{"formula": "Ca1 Cu2 O4", "sg": "I41/a", "case": "hole-type charge carriers", "xc": "r2SCAN + spin-orbit coupling", "remark": "The undoped crystal's own electrons and holes change the coefficient by 10 μV/K or more up to 10¹⁸ per cm³ at 600 K and up to 10¹⁹ at 900 K, and the second set's often at heavier doping and lower temperature too. Those values, of which some even have their sign reversed, hang on the gap, and on giving electrons and holes the same relaxation time. r2SCAN usually makes a gap too narrow; The holes are so heavy that they may hop rather than move in bands, which the calculation assumes", "S (900 K, doping 1e+18 cm⁻³) [μV/K]": -284, "S (900 K, doping 1e+19 cm⁻³) [μV/K]": 229, "S (900 K, doping 1e+20 cm⁻³) [μV/K]": 469, "S (900 K, doping 1e+21 cm⁻³) [μV/K]": 278}